In5Ga3As8 in C2/m by r2SCAN → mean As-site bond distance (CN = 6) 2.780 angstrom
ordered La4AsSbSe0.5S1.5 in #12 by r2SCAN → mean As-site bond distance (CN = 6) 3.066 angstrom
Sr2HfAsO6 in #14 by r2SCAN → mean As-site bond distance (CN = 6) 1.992 angstrom
La8As2Te4SeS in C2/m by r2SCAN → mean As-site bond distance (CN = 6) 3.024 angstrom
AsSb3S3Te3 in #6 by r²SCAN+D3(BJ) → mean As-site bond distance (CN = 6) 2.809 angstrom